Calculated properties

Al on Hf's site in a stack of amorphous HfO2 between TiN(001) electrodes with 5.2 more O per nm², 9.4 Å from the electrode's outer plane at interface 2, in the amorphous HfO2, at a site bonded to 7 O, 8.6×10¹³ per cm²
functional: hybrid DFT (HSE06)
remark: one site in one model; includes a wider rearrangement of the stack; a hybrid's energy for a metal is a doubtful reference; not checked against measurements
E_f(EF = electrode Fermi level) vs. fcc Al and hcp Hf: 2.81 eV

zinc-blende gallium arsenide, N_As, charge 0, Td symmetry, local vibrational mode: the only one, 3-fold degenerate
functional: DFT (r2SCAN)
proportion of the vibrational mode's kinetic energy localised on the nitrogen of the defect: 0.94

methyl-functionalized amorphous SiO2 (model of SiOCH) with 2.8 Si-CH3/nm² and 1.4 OH/nm², reaction O-H* + acetone → O-(acetone·H)*, 1.45 nm² cell
functional: r2SCAN+rVV10
remark: one patch of a glass that a learned potential made; the slab may have a lower form
interatomic distance across the newly formed H–O bond in the relaxed product: 0.96 Å
interatomic distance across the newly formed C–O bond in the relaxed product: 1.44 Å

amorphous indium gallium zinc oxide with an atomic ratio of In:Ga:Zn = 2:1:1, O atom (bonded to 2 In and 1 Zn; 2.97 Å from the defect) at interstitial H (charge -1; as a hydroxyl; nearest metals Zn at 2.4 Å, Zn at 2.5 Å, In at 2.6 Å, In at 2.8 Å and In at 3.0 Å)
functional: DFT (r2SCAN)
remark: such values missed their lab check; a learned potential made the glass; metals trap two of the electrons, and in HSE06 such forms are almost never as stable as charge +1
NQCC C_Q for ¹⁷O: 4.94 MHz
electric-field-gradient (EFG) asymmetry η: 0.59

gaseous FeCpCl(CO)2, name: dicarbonylchloro(cyclopentadienyl)iron
functional: r2SCAN-D4//ωB97X-D3(BJ)
remark: not checked against measurements
ionization energy without geometry relaxation: 7.81 eV
IP_ad: 7.69 eV
electron affinity (vertical): 0.75 eV
adiabatic electron affinity EA_ad: 1.52 eV
vertical photodetachment energy of the anion: 2.07 eV

three-step Ru3(CO)12/Al(N(CH3)2)3/H2 thermal ALD process for RuAl on Al-terminated RuAl(100), doses: 10 Pa for 2 s then 100 Pa for 10 s then 100 Pa for 10 s, with 5 s purges
functional: a mean-field microkinetic model on rev-vdW-DF2 (worse than guessing on published processes)
remark: this model missed its lab check; growth from the precursor alone may be false; the model has no sink for the precursor's carbon, so any that stays limits growth; no growth of RuAl, with solid C favoured; that may be false, as this functional puts deposition too far uphill
net Al deposition per ALD cycle at 100 °C: 0.00 atoms/nm²
net Ru deposition per ALD cycle at 100 °C: 0.00 atoms/nm²
net Al deposition per ALD cycle at 200 °C: 0.00 atoms/nm²
net Ru deposition per ALD cycle at 200 °C: 0.00 atoms/nm²

coherently strained Zn on W(110), 2 monolayers
functional: r2SCAN+rVV10
WF: 4.53 eV
nearest-neighbour distance between first-layer atoms and substrate W atoms: 2.69 Å
atoms-in-molecules (AIM) charge per atom of the first layer: -0.05 e
magnitude of the Hirshfeld spin moment per top-layer atom: 0.00 Bohr magnetons

bare WC(0001), ending in W, reaction Ru(EtCp)2 → C14H17Ru* + H* (by C-H scission; Ru(EtCp)2 = bis(ethylcyclopentadienyl)ruthenium) at a full inhibitor layer of aniline (bound by aniline → C6H6N* + ½ H2; 3.4 per nm²), 0.88 nm² cell
functional: r2SCAN+rVV10
remark: not checked against measurements; an unconfirmed saddle; crowded by its periodic images; other bonds change too
transition-state energy relative to the adsorbed state: 1.61 eV

an isolated pair of neutral Ni and I atoms, lowest electronic state found
functional: scalar-relativistic r2SCAN
energy of the second-lowest electron configuration found relative to the lowest at r = 1.8 Å: 0.21 eV
energy of the second-lowest electron configuration found relative to the lowest at r = 2 Å: 0.01 eV
energy of the second-lowest electron configuration found relative to the lowest at r = 2.2 Å: 0.06 eV

adsorbate-free Si(001)-(2x1), band of the bend of SiH bonded to C and two Si (mixed with the C-Si stretch of SiH3 bonded to C; skeletal bend at C bonded to four Si; the higher in wavenumber of 2 such; one mode per cell) at the reacting site after the step SiH4(g) → SiH3* + H* (at the two atoms of one dimer (bare Si and bare C)), 2.4 nm² cell
functional: DFT (PBEsol)
remark: not checked against measurements; the product may have lower forms; rough, from few k-points
per-cell infrared absorption intensity summed over x and y in the surface plane: 160 km/mol

Zn-substituted GaN (P63mc, Ga-site dopant fraction 6.25%, dopant concentration 2.7×10²¹ cm⁻³), periodic array of neutral dopants, at the undoped r2SCAN lattice
functional: DFT (r2SCAN)
remark: not checked against measurements
direction-averaged linear strain of the lattice at zero stress: 0.087 %
fractional change in the c lattice constant if the supercell were relaxed: 0.281 %
lattice strain perpendicular to the c axis upon cell relaxation: -0.010 %
linear lattice strain per unit dopant concentration: 0.32 Å3
calculated strain-induced band-gap shift (dopant lattice strain only): -0.027 eV

gas-phase reaction of TiBr4 with (CH3)3CNH2 to form Ti((CH3)3CNH)Br3 by proton transfer and HBr elimination
functional: PW6B95-D3(BJ)//ωB97X-D3(BJ)
remark: the same calculation in ωB97M-V missed its lab check on transition metals' reaction enthalpies
enthalpy of reaction at 298 K: 38.0 kJ/mol

the gas-phase dissociation ClO3⁺ → ClO2 + O⁺
functional: ωB97M-V//ωB97X-D3(BJ)
remark: not checked against measurements
reaction energy for dissociation at 0 K: 4.25 eV

cubic copper [Fm-3m, No. 225], step along [1-10] on the (110) surface, unreconstructed, one layer high, from the vicinal (3 3 -1) surface with terraces 5.3 Å wide
functional: DFT (PBEsol)
remark: the same calculation in r2SCAN+rVV10 missed its lab check
energy to form one repeat length of step edge: 13 meV
step formation energy β per unit length: 5.0 meV/Å

isolated Na⁰–Xe⁰ atom pair, lowest electronic state found, head-on collision, by centre-of-mass energy
functional: scalar-relativistic Hartree-Fock
remark: not checked against measurements
internuclear separation at closest approach for E = 1 eV: 2.530 Å
internuclear separation at closest approach for E = 3 eV: 2.141 Å
internuclear separation at closest approach for E = 10 eV: 1.748 Å
internuclear separation at closest approach for E = 30 eV: 1.380 Å
internuclear separation at closest approach for E = 100 eV: 1.024 Å
internuclear separation at closest approach for E = 300 eV: 0.776 Å

MoSi2 [I4/mmm], interstitial Pt
functional: DFT (r2SCAN)
remark: not checked against measurements; may not be converged with the cell's size
E_sol(Pt) vs. bulk Pt: 3.87 eV

cubic germanium [Fd-3m, No. 227], slip by 1/2[1-10] on (111), in the shuffle set, with 10×10²⁰ free electrons per cm³
functional: PBEsol on r2SCAN geometries
remark: not checked against measurements
unstable stacking fault energy γ_usf with in-plane relaxation also allowed: 866 mJ/m²

gas-phase reaction Al(acac)(CH3)2 → Al(CH3)2 + acac, acac: acetylacetonate
functional: optB88-vdW//PBE0-D3(BJ)
remark: not checked against measurements
reaction enthalpy at 298 K: 553.2 kJ/mol

amorphous In-Ga-Zn oxide (In:Ga:Zn = 1:3:2), O atom (bonded to 2 Ga and 1 Zn; 3.65 Å from the defect) (the higher in coupling of 2 such) at interstitial H (charge -1; as H on metal; nearest metals Ga at 1.6 Å, Ga at 2.4 Å, Zn at 2.4 Å, Ga at 2.8 Å and Zn at 2.9 Å)
functional: HSE06 on r2SCAN geometries
remark: such values missed their lab check; a learned potential made the glass; usually not the lowest form at this charge; includes a lasting rearrangement of the glass
NQCC C_Q for ¹⁷O: 5.78 MHz

a free-standing (101) film of 5 cation layers cut from tetragonal (P42/nmc) ZrO2, indexed on a 3.6 × 3.6 × 5.2 Å cell, 2×1 cell, bare
functional: r2SCAN+rVV10
remark: not checked against measurements
surface stress component parallel to the 14.38 Å lattice vector (positive = tensile): 5.28 N/m
surface stress component perpendicular to the 14.38 Å axis (positive in tension): 4.50 N/m
magnitude of the shear component of the surface stress along the 14.38 Å axis: 0.03 N/m

amorphous In-Zn oxide (In:Zn = 1:2), O atom (bonded to 1 In and 3 Zn; 3.92 Å from the defect) at interstitial H (charge +1; as a hydroxyl; nearest metals Zn at 2.4 Å, Zn at 2.6 Å, Zn at 2.6 Å, Zn at 2.6 Å and Zn at 2.7 Å)
functional: DFT (r2SCAN)
remark: not checked against measurements; a learned potential made the glass; the structure isn't a minimum in HSE06; without the cell's charged background, about 0.2 eV higher per unit of positive charge; with the core hole its sign may differ
initial-state contribution to the O 1s binding energy shift from the average over O atoms in the defect-free film: 0.13 eV
defect-induced initial-state shift in the O 1s binding energy of the same atom: 0.09 eV

gaseous Mo(CO)4(OH2), name: aquatetracarbonylmolybdenum
functional: ωB97M-V//ωB97X-D3(BJ)
C 2p character of the added electron's orbital in the geometry-optimised anion: 42 %
Mo 4d character of the added electron's orbital in the geometry-optimised anion: 24 %
O 2p character of the added electron's orbital in the geometry-optimised anion: 17 %
C 2s character of the added electron's orbital in the geometry-optimised anion: 4 %
proportion of the additional electron's orbital in the relaxed negative ion not described by the free atoms' occupied shells: 8 %
RMS orbital radius of the additional electron in the relaxed negative ion: 2.2 Å

rhombohedral antimony telluride [R-3m, No. 166], In_Sb, with the pure elements as reservoirs
functional: r2SCAN+rVV10 with HSE06 band edges
remark: an unsure finite-size correction; not checked against measurements
formation energy with the Fermi level at midgap: -0.61 eV
most stable charge state with the Fermi level at midgap: 0.00 e

reaction 2 Ni(dmap)2(g) + 2 SiCl4(g) → Ni2Si(s) + 2 CH3N(CH3)CH2C(CH3)O(g) + 2 CH3NCH2(g) + SiCl2(g) + 3 C2H2(g) + 6 HCl(g) + 2 H2O(g), dmap: 1-dimethylamino-2-propoxide
functional: ωB97M(2) with measured sublimation enthalpies and rev-vdW-DF2's formation energy of the solid
remark: the same calculation in ωB97M-V missed its lab check
enthalpy change of the reaction at 298 K: 15.59 eV